Calculated properties

BEEF-vdW predicts that Co1 Rh2 Ta1 (P4/mmm, tetragonal) has a density of states within about 0.2 eV of the Fermi energy of 0.743 states/eV per atom and a ⟨vF⟩ of 3.714 10⁵ m/s. MS2 predicts that HfNbSi2C4 (P3m1) (-1.5% biaxial strain in the (0001) plane) has a density of states within about 0.2 eV of the Fermi energy of 0.381 states/eV per atom. r2SCAN predicts that Au1 Pd2 Zn1 (I4/mmm, tetragonal) has a density of states within about 0.2 eV of the Fermi energy of 0.248 states/eV per atom, a ⟨vF⟩ of 9.346 10⁵ m/s, a Drude plasma energy ħω_p averaged over directions of 6.182 eV, a ħω_p,ab of 5.678 eV, a bare c-axis plasma frequency ωp,c of 7.084 eV and a ρ0λ averaged over transport directions of 12.51 10⁻¹⁶ Ω m². r2SCAN gives Ag2 Cu1 Mo1 (I4/mmm, tetragonal) a density of states within about 0.2 eV of the Fermi energy of 0.977 states/eV per atom, a ⟨vF⟩ of 2.413 10⁵ m/s, an arithmetic mean of the Voigt and Reuss shear moduli of 46.55 GPa, a modulus of elasticity (Hill average) of 127.2 GPa, a c11 of 183.2 GPa and a c12 of 148.1 GPa. WC gives Ga3 Mo1 (Pm-3m, cubic) a density of states within about 0.2 eV of the Fermi energy of 0.717 states/eV per atom, a ⟨vF⟩ of 4.646 10⁵ m/s, a spin polarisation near the Fermi level of 6.95 % and a largest on-site spin moment of 0.855 μ_B. r2SCAN+D3(BJ) gives fcc Cu (biaxial ε∥ = +1.5%, (110) plane) a density of states within about 0.2 eV of the Fermi energy of 0.284 states/eV per atom, a ⟨vF⟩ of 11.43 10⁵ m/s, a Drude plasma energy ħω_p averaged over directions of 9.286 eV, a ρ0λ averaged over transport directions of 6.557 10⁻¹⁶ Ω m², an E_strain of 5.088 meV/atom and a mean biaxial stress (tension positive) of 4.528 GPa. As measured, unstrained Cu (Fm-3m) has a plasma energy of 9.3 eV (optical constants). PBEsol gives Sn2Ge3 (Imma) a density of states within about 0.2 eV of the Fermi energy of 0.098 states/eV per atom, an arithmetic mean of the Voigt and Reuss shear moduli of 30.10 GPa, a modulus of elasticity (Hill average) of 76.14 GPa, an isotropic Poisson ratio (VRH) of 0.265, an empirically predicted hardness HV of 4.545 GPa and a longitudinal wave velocity of the polycrystalline aggregate of 4.135 km s⁻¹. HSE06 predicts that CoPb2 (I4/mcm) (on the lattice of CoSn2) has a density of states within about 0.2 eV of the Fermi energy of 0.353 states/eV per atom. r2SCAN+D3(BJ)-ATM+SOC predicts that Al1 N2 Nb4 Zn1 (P-6m2, hexagonal) has a density of states within about 0.2 eV of the Fermi energy of 0.611 states/eV per atom. HSEsol predicts that Cu1 Mg3 Si2 Y3 (P-62m, hexagonal) has a density of states within about 0.2 eV of the Fermi energy of 0.195 states/eV per atom. r2SCAN gives TiVNb2N2 (Imm2) a density of states within about 0.2 eV of the Fermi energy of 0.681 states/eV per atom, a Drude plasma energy ħω_p averaged over directions of 3.355 eV and a ρ0λ averaged over transport directions of 13.72 10⁻¹⁶ Ω m². r2SCAN predicts that Ni4 Sc1 Ti1 (F-43m, cubic) has a density of states within about 0.2 eV of the Fermi energy of 0.852 states/eV per atom. HSE03+SOC predicts that Ga1 La1 Zn1 (Imm2, orthorhombic) has a density of states within about 0.2 eV of the Fermi energy of 0.478 states/eV per atom. HSE06 predicts that Cu1 La1 O3 (R-3c, rhombohedral) has a density of states within about 0.2 eV of the Fermi energy of 0.193 states/eV per atom. PBEsol+SOC predicts that Au1 Ca1 Ga6 (P4/mmm, tetragonal) has a density of states within about 0.2 eV of the Fermi energy of 0.265 states/eV per atom. optB88-vdW predicts that rocksalt NbC (Fm-3m, cubic) (uniaxially strained by +0.75% along [111]) has a density of states within about 0.2 eV of the Fermi energy of 0.381 states/eV per atom, a ⟨vF⟩ of 7.799 10⁵ m/s, an E_strain of 0.791 meV/atom and a uniaxial normal stress (compression negative) of 3.054 GPa.